compound	symmetry	case	theory	result
Nb2VC2	P4/mbm	-	DFT (PBEsol)	bulk modulus 293 GPa
BaSb2B2O7	R32	As substituting for Sb, 1 in 8	hybrid DFT (HSE06)	substitution energy -0.2 eV